First-principles data

compound	space group	system	method	result	experimental value
AsCrZr	Pnma, no. 62	at the lattice parameters of ZrCrP	MACE-MPA-0 (machine-learned potential)	incompressibility 225 GPa	-
AlLu$_{3}$Ru$_{2}$	P4/mmm, no. 123	-	PET-OMAD-S (machine-learned potential)	atomic volume 19.0 Å3/atom	-
21H-SiC	P3m1	+3% biaxial strain in the (0001) plane	r2SCAN meta-GGA	wavenumber of the lowest-lying optical phonon at the Brillouin zone centre (negative if imaginary) 45.89 1/cm; one-third of the trace of the high-frequency dielectric tensor 6.761; mean long-wavelength refractive index 2.600; refractive index difference n$_{e}$ − n$_{o}$ -0.021	unstrained SiC (3C, F-43m): electronic permittivity = 6.52; unstrained SiC (phase not stated): size of the birefringence = 0.043 (visible); unstrained SiC (wurtzite, P63mc): refractive index = 2.654
CdCr$_{2}$O$_{6}$V	R3, no. 146	uniaxial strain ε = +3% along [11$\bar{2}$0]	PBEsol+DMFT	largest local d moment surviving at long times in the paramagnet 2.912 μ_B; largest instantaneous d-shell moment m$_{inst}$ 3.057 μ_B	-
CoF$_{6}$Sn	I4/m, no. 87	opposite spins on successive (001) layers	vdW-DF-cx	net spin moment 0.00 Bohr magnetons per atom	-
BaCoCu$_{2}$	R$\bar{3}$m, no. 166	-	DFT-LDA	net spin moment 0.27 Bohr magnetons per atom	-
CrRu$_{3}$	Pm$\bar{3}$m, no. 221	-	r2SCAN meta-GGA	average DOS within approximately ±0.2 eV of the Fermi level 1.021 states/eV per atom; Fermi velocity averaged over the Fermi surface 4.511 10⁵ m/s; shear modulus (VRH average) 171.4 GPa; Young's modulus E in the Hill approximation 436.2 GPa; elastic constant C$_{11}$ 466.7 GPa; elastic constant C$_{12}$ 245.3 GPa	-
Au$_{7}$Co$_{3}$	C2/m, no. 12	-	EAM (force field)	incompressibility 179 GPa	-
Mo$_{2}$NTi	P6$_{3}$/mmc, no. 194	-	SevenNet-0 (machine-learned potential)	wavenumber of the lowest-lying optical phonon at the Brillouin zone centre (negative if imaginary) 29.10 1/cm	-
Cd2Zn4SSe5	Cm	-	r2SCAN meta-GGA	m$_{e}$* 0.12 m0	-
AsBiGaLa	C222$_{1}$, no. 20	-	PET-MAD-S 1.6 (machine-learned potential)	ΔH$_{f}$ -0.81 eV per atom	-
GeSb	Pmna, no. 53	-	DFT (PBEsol)	atomic volume 23.6 Å3/atom	-